Compound & Case & Theory & Remark & C_Q(¹⁷O) [MHz] & Asymmetry parameter of the nuclear quadrupole interaction \\
\hline
amorphous InGaZnO4 (cooled at 270 K/ps) & O atom (bonded to 2 In and 2 Zn at 2.07 to 2.19 Å), defect-free, quenched sample 2 & DFT-r2SCAN & such values missed their lab check; a learned potential made the glass & 3.20 & 0.24 \\